We ran DFT-PBEsol on Sn₄Zn₄CaBa₃ (C2/m, #12) and found that its mean interatomic distance between barium and its 12 nearest neighbouring atoms is 3.580 angstrom and its mean interatomic distance between calcium and its 12 nearest neighbouring atoms is 3.467 angstrom. When Zn₄Au₄Sr₃Ba₃As₈ (C2/m, #12) is calculated with DFT-PBEsol, the mean interatomic distance between barium and its 12 nearest neighbouring atoms is 3.400 angstrom and the mean interatomic distance between strontium and its 12 nearest neighbouring atoms is 3.386 angstrom.